Calculated properties

zinc-blende AlAs, germanium at the arsenic position, charge state -1, free-carrier scattering neglected, defect concentration 1 × 10²⁰ cm⁻³ by HSE06 (partly with r2SCAN force constants) + T-matrix and Boltzmann transport (remark: the same calculation in r2SCAN missed its lab check on dopants that give free carriers; the change in the bonds probably reaches beyond the atoms calculated) -> κL (300 K, defect mass perturbation only) 99.8 W/m·K
the first transition state in the aqueous cleavage of the Si-Si bond of Si(SiH3)2(OH)-SiH3 (a cluster model of silicon) by HF2⁻, 2 further explicit waters, etchant at 1 mol/L, associative path; at this point: Si-F forms and 2 H transfers by ωB97M-V/SMD//B3LYP-D4 -> Wiberg index of the scissile Si–Si bond to the leaving group 0.96, IAO atomic charge at the Si centre 0.49 e, IAO charge on the leaving Si 0.37 e, Wiberg index for the partially formed Si-F bond 0.07
a Si dangling bond (backed by one Ge, one O and one Si) near the interface of HfO2/SiO2 on Si0.75Ge0.25(001) strained to Si, 0.6 Å into the Si0.75Ge0.25 from interface 1, the upper (001) face of Si0.75Ge0.25 against SiO2, total charge 0, reaction: Si-H + HCl → Si-Cl + H2 by HISS (remark: one path at one site in one model; not checked against measurements) -> initial-state energy EIS referenced to the isolated neutral passivated dangling bond and HCl(g) -0.56 eV, TS energy vs. isolated neutral passivated site + HCl(g) 2.15 eV, FS energy vs. lone neutral passivated center and HCl(g) -0.02 eV, reaction energy at infinite separation of reactants and products -0.28 eV
unimolecular gas-phase decomposition of CF3CH2CHF2 to CHF2CH2 + CF3, parent molecule: 1,1,1,3,3-pentafluoropropane by CCSD(T)//ωB97X-D3(BJ) (remark: not checked against measurements) -> BDE(0 K) 4.28 eV
alpha-SnO in P4/nmm, Cd on Sn's site, with the pure elements as reservoirs by DFT-HSE06 (remark: an unsure finite-size correction; not checked against measurements) -> defect formation energy at mid-gap 0.54 eV, ground-state defect charge for EF − EV = Eg/2 0.00 e, formation energy in the 0 charge state with the Fermi level at the valence band maximum 0.54 eV
gas-phase reaction e + MoF(NH2) → NH2⁺ + MoF + 2e by CCSD(T)//ωB97X-D3(BJ) (remark: not checked against measurements) -> thermochemical threshold at 0 K 14.68 eV
SiO2/Si0.5Ge0.5(001) strained to Si, Si dangling bond (backed by two Si and one Ge, a model of the Pb1 centre) near the interface, 1.0 Å into the Si0.5Ge0.5 from interface 1, total charge +1, reaction: Si-H + H in a bond of the channel → bare Si + H2 by HSE06 + transition-state theory with a kT/h prefactor (remark: one path at one site in one model; this method missed its lab check) -> decadic logarithm of the ZPVE-corrected rate constant of the reverse reaction in s⁻¹ at 125 °C 3.9, decadic logarithm of the ZPVE-corrected rate constant of the reverse reaction in s⁻¹ at 400 °C 7.8
initially bare β-Si3N4(10-10), after replacing 2 N by 3 O at 1.5 places per nm², 1.32 nm² cell by r2SCAN+rVV10 (remark: a rebuilt layer, which a real surface needn't reach; from a provisional projection) -> mean O-Si ICOHP for added O bonded to 2 Si -8.38 eV, ICOBI bond index of the O–Si bonds, averaged over added O with Si coordination number 2 0.74